r²SCAN predicts that intermetallic LaAu$_{3}$Ga$_{3}$ in Pmmn, No. 59 has an imaginary part of the dielectric constant due to interband transitions at 3 eV of 14 and an imaginary part of the dielectric constant due to interband transitions at 5 eV of 6.9.

r²SCAN gives intermetallic LaNiZn$_{3}$ in Cmcm, No. 63 an imaginary part of the dielectric constant due to interband transitions at 3 eV of 10 and an imaginary part of the dielectric constant due to interband transitions at 5 eV of 5.0.

r²SCAN predicts that intermetallic Sr$_{3}$Rh$_{4}$Al$_{12}$ in P6$_{3}$/mmc, No. 194 has an imaginary part of the dielectric constant due to interband transitions at 3 eV of 19 and an imaginary part of the dielectric constant due to interband transitions at 5 eV of 8.7.

r²SCAN gives SmAsS in Pnma, No. 62 an imaginary part of the dielectric constant due to interband transitions at 0.5 eV of 17, an imaginary part of the dielectric constant due to interband transitions at 0.75 eV of 18, an imaginary part of the dielectric constant due to interband transitions at 1 eV of 18, an imaginary part of the dielectric constant due to interband transitions at 1.25 eV of 15, an imaginary part of the dielectric constant due to interband transitions at 1.5 eV of 14 and an imaginary part of the dielectric constant due to interband transitions at 2 eV of 18.

r²SCAN predicts that intermetallic Y$_{2}$PdGa$_{2}$ in P4/mbm, No. 127 has an imaginary part of the dielectric constant due to interband transitions at 0.5 eV of 38, an imaginary part of the dielectric constant due to interband transitions at 0.75 eV of 44, an imaginary part of the dielectric constant due to interband transitions at 1 eV of 31, an imaginary part of the dielectric constant due to interband transitions at 1.25 eV of 23, an imaginary part of the dielectric constant due to interband transitions at 1.5 eV of 21 and an imaginary part of the dielectric constant due to interband transitions at 2 eV of 18.

r²SCAN predicts that the cobalt silicide Co$_{5}$Si$_{3}$ in P6$_{3}$/mcm, No. 193 has an imaginary part of the dielectric constant due to interband transitions at 3 eV of 11 and an imaginary part of the dielectric constant due to interband transitions at 5 eV of 7.7.

r2SCAN+rVV10 gives Ba2Sr4As3O2 in I4/mmm an imaginary part of the dielectric constant due to interband transitions at 3 eV of 5.3 and an imaginary part of the dielectric constant due to interband transitions at 5 eV of 6.7.

r²SCAN predicts that intermetallic CaPt$_{2}$Al$_{3}$ in C2/m, No. 12 has an imaginary part of the dielectric constant due to interband transitions at 3 eV of 5.6 and an imaginary part of the dielectric constant due to interband transitions at 5 eV of 5.7.

r²SCAN predicts that the nickel palladium germanide NiPdGe$_{2}$ in P2$_{1}$/m, No. 11 has an imaginary part of the dielectric constant due to interband transitions at 0.5 eV of 48, an imaginary part of the dielectric constant due to interband transitions at 0.75 eV of 28, an imaginary part of the dielectric constant due to interband transitions at 1 eV of 24, an imaginary part of the dielectric constant due to interband transitions at 1.25 eV of 24, an imaginary part of the dielectric constant due to interband transitions at 1.5 eV of 24 and an imaginary part of the dielectric constant due to interband transitions at 2 eV of 22.

r²SCAN gives intermetallic IrCuZnGa in F$\bar{4}$3m, No. 216 an imaginary part of the dielectric constant due to interband transitions at 3 eV of 7.0 and an imaginary part of the dielectric constant due to interband transitions at 5 eV of 7.1.

r²SCAN gives IrLaSiP in P4/nmm, No. 129 an imaginary part of the dielectric constant due to interband transitions at 0.5 eV of 2.4, an imaginary part of the dielectric constant due to interband transitions at 0.75 eV of 1.9, an imaginary part of the dielectric constant due to interband transitions at 1 eV of 4.6, an imaginary part of the dielectric constant due to interband transitions at 1.25 eV of 7.9, an imaginary part of the dielectric constant due to interband transitions at 1.5 eV of 9.5 and an imaginary part of the dielectric constant due to interband transitions at 2 eV of 9.0.

r²SCAN predicts that BaAgSn in P63/mmc has an imaginary part of the dielectric constant due to interband transitions at 0.5 eV of 18, an imaginary part of the dielectric constant due to interband transitions at 0.75 eV of 14, an imaginary part of the dielectric constant due to interband transitions at 1 eV of 16, an imaginary part of the dielectric constant due to interband transitions at 1.25 eV of 19, an imaginary part of the dielectric constant due to interband transitions at 1.5 eV of 18 and an imaginary part of the dielectric constant due to interband transitions at 2 eV of 8.4.

r²SCAN gives intermetallic CuInGa$_{3}$ in P2$_{1}$/m, No. 11 an imaginary part of the dielectric constant due to interband transitions at 0.5 eV of 149, an imaginary part of the dielectric constant due to interband transitions at 0.75 eV of 147, an imaginary part of the dielectric constant due to interband transitions at 1 eV of 108, an imaginary part of the dielectric constant due to interband transitions at 1.25 eV of 72, an imaginary part of the dielectric constant due to interband transitions at 1.5 eV of 50 and an imaginary part of the dielectric constant due to interband transitions at 2 eV of 28.

r²SCAN gives intermetallic Zr$_{3}$Co in Cmcm, No. 63 an imaginary part of the dielectric constant due to interband transitions at 3 eV of 17 and an imaginary part of the dielectric constant due to interband transitions at 5 eV of 9.7.

r²SCAN predicts that B8 aluminium phosphide has an imaginary part of the dielectric constant due to interband transitions at 3 eV of 14 and an imaginary part of the dielectric constant due to interband transitions at 5 eV of 23.

r²SCAN predicts that intermetallic YMgGa$_{4}$ in P$\bar{6}$m2, No. 187 has an imaginary part of the dielectric constant due to interband transitions at 3 eV of 17 and an imaginary part of the dielectric constant due to interband transitions at 5 eV of 6.8.

r²SCAN predicts that intermetallic NiIr$_{8}$ in I4/mmm, No. 139 has an imaginary part of the dielectric constant due to interband transitions at 3 eV of 19 and an imaginary part of the dielectric constant due to interband transitions at 5 eV of 6.4.

r²SCAN gives NbNi4 in Imma an imaginary part of the dielectric constant due to interband transitions at 0.5 eV of 56, an imaginary part of the dielectric constant due to interband transitions at 0.75 eV of 57, an imaginary part of the dielectric constant due to interband transitions at 1 eV of 54, an imaginary part of the dielectric constant due to interband transitions at 1.25 eV of 52, an imaginary part of the dielectric constant due to interband transitions at 1.5 eV of 47 and an imaginary part of the dielectric constant due to interband transitions at 2 eV of 46.

r²SCAN gives Ga$_{3}$Cu$_{2}$NiZr$_{2}$Sc in Amm2, No. 38 an imaginary part of the dielectric constant due to interband transitions at 3 eV of 14 and an imaginary part of the dielectric constant due to interband transitions at 5 eV of 11.

r²SCAN gives L12 AlCu$_{3}$ an imaginary part of the dielectric constant due to interband transitions at 0.5 eV of 19, an imaginary part of the dielectric constant due to interband transitions at 0.75 eV of 3.7, an imaginary part of the dielectric constant due to interband transitions at 1 eV of 1.6, an imaginary part of the dielectric constant due to interband transitions at 1.25 eV of 1.0, an imaginary part of the dielectric constant due to interband transitions at 1.5 eV of 0.77 and an imaginary part of the dielectric constant due to interband transitions at 2 eV of 0.81.

r²SCAN predicts that intermetallic ScPt$_{2}$Al$_{2}$ in P2$_{1}$/m, No. 11 has an imaginary part of the dielectric constant due to interband transitions at 0.5 eV of 27, an imaginary part of the dielectric constant due to interband transitions at 0.75 eV of 31, an imaginary part of the dielectric constant due to interband transitions at 1 eV of 27, an imaginary part of the dielectric constant due to interband transitions at 1.25 eV of 25, an imaginary part of the dielectric constant due to interband transitions at 1.5 eV of 25 and an imaginary part of the dielectric constant due to interband transitions at 2 eV of 19.

r²SCAN gives intermetallic Nb$_{4}$Zn in Fmmm, No. 69 an imaginary part of the dielectric constant due to interband transitions at 0.5 eV of 116, an imaginary part of the dielectric constant due to interband transitions at 0.75 eV of 84, an imaginary part of the dielectric constant due to interband transitions at 1 eV of 41, an imaginary part of the dielectric constant due to interband transitions at 1.25 eV of 29, an imaginary part of the dielectric constant due to interband transitions at 1.5 eV of 23 and an imaginary part of the dielectric constant due to interband transitions at 2 eV of 21.

r²SCAN predicts that intermetallic MgTiPtCu in F$\bar{4}$3m, No. 216 has an imaginary part of the dielectric constant due to interband transitions at 3 eV of 11 and an imaginary part of the dielectric constant due to interband transitions at 5 eV of 7.3.

r²SCAN predicts that TbH3 in Fm-3m has an imaginary part of the dielectric constant due to interband transitions at 3 eV of 11 and an imaginary part of the dielectric constant due to interband transitions at 5 eV of 5.8.

r²SCAN predicts that Zr$_{6}$CBi in R$\bar{3}$, No. 148 has an imaginary part of the dielectric constant due to interband transitions at 3 eV of 16 and an imaginary part of the dielectric constant due to interband transitions at 5 eV of 9.2.

r2SCAN+rVV10 predicts that tantalum nickel sulfide in Cmcm, No. 63 has an imaginary part of the dielectric constant due to interband transitions at 3 eV of 8.6 and an imaginary part of the dielectric constant due to interband transitions at 5 eV of 5.8.

r²SCAN predicts that intermetallic Zr$_{6}$Rh$_{7}$Ga$_{16}$ in Fm$\bar{3}$m, No. 225 has an imaginary part of the dielectric constant due to interband transitions at 3 eV of 13 and an imaginary part of the dielectric constant due to interband transitions at 5 eV of 12.

r²SCAN predicts that the platinum copper germanide Pt$_{4}$Cu$_{3}$Ge in I4/mmm, No. 139 has an imaginary part of the dielectric constant due to interband transitions at 0.5 eV of 23, an imaginary part of the dielectric constant due to interband transitions at 0.75 eV of 20, an imaginary part of the dielectric constant due to interband transitions at 1 eV of 22, an imaginary part of the dielectric constant due to interband transitions at 1.25 eV of 21, an imaginary part of the dielectric constant due to interband transitions at 1.5 eV of 19 and an imaginary part of the dielectric constant due to interband transitions at 2 eV of 21.

r²SCAN predicts that the nickel rhodium zinc germanide NiRhZnGe in I$\bar{4}$m2, No. 119 has an imaginary part of the dielectric constant due to interband transitions at 0.5 eV of 43, an imaginary part of the dielectric constant due to interband transitions at 0.75 eV of 25, an imaginary part of the dielectric constant due to interband transitions at 1 eV of 17, an imaginary part of the dielectric constant due to interband transitions at 1.25 eV of 15, an imaginary part of the dielectric constant due to interband transitions at 1.5 eV of 13 and an imaginary part of the dielectric constant due to interband transitions at 2 eV of 15.

r²SCAN predicts that intermetallic SrRuZn$_{2}$Ga in P4/mmm, No. 123 has an imaginary part of the dielectric constant due to interband transitions at 0.5 eV of 9.3, an imaginary part of the dielectric constant due to interband transitions at 0.75 eV of 7.8, an imaginary part of the dielectric constant due to interband transitions at 1 eV of 4.0, an imaginary part of the dielectric constant due to interband transitions at 1.25 eV of 3.1, an imaginary part of the dielectric constant due to interband transitions at 1.5 eV of 3.1 and an imaginary part of the dielectric constant due to interband transitions at 2 eV of 5.3.

r²SCAN gives intermetallic Y$_{3}$Zn$_{4}$Ga$_{2}$ in C2/m, No. 12 an imaginary part of the dielectric constant due to interband transitions at 0.5 eV of 65, an imaginary part of the dielectric constant due to interband transitions at 0.75 eV of 30, an imaginary part of the dielectric constant due to interband transitions at 1 eV of 16, an imaginary part of the dielectric constant due to interband transitions at 1.25 eV of 21, an imaginary part of the dielectric constant due to interband transitions at 1.5 eV of 21 and an imaginary part of the dielectric constant due to interband transitions at 2 eV of 10.

r²SCAN predicts that YAu2Ga2 in P4/nmm has an imaginary part of the dielectric constant due to interband transitions at 0.5 eV of 50, an imaginary part of the dielectric constant due to interband transitions at 0.75 eV of 37, an imaginary part of the dielectric constant due to interband transitions at 1 eV of 22, an imaginary part of the dielectric constant due to interband transitions at 1.25 eV of 16, an imaginary part of the dielectric constant due to interband transitions at 1.5 eV of 20 and an imaginary part of the dielectric constant due to interband transitions at 2 eV of 14.